r2SCAN gives C on O's site next to Ta on Hf's site in monoclinic HfO2 [P21/c] (charge +3, on the O site with 3 Hf at 2.04 to 2.14 Å) a net atomic charge from Bader analysis for one Hf atom 3.1 Å from the center of the defect of 2.65 e, a net atomic charge from Bader analysis for one Hf atom 3.2 Å from the center of the defect of 2.63 e, a net atomic charge from Bader analysis for one Hf atom 3.3 Å from the center of the defect of 2.60 e, a net atomic charge from Bader analysis for one O atom 3.4 Å from the center of the defect of -1.32 e, a net atomic charge from Bader analysis for one O atom 3.8 Å from the center of the defect of -1.29 e and a net atomic charge from Bader analysis for one O atom 3.9 Å from the center of the defect of -1.35 e.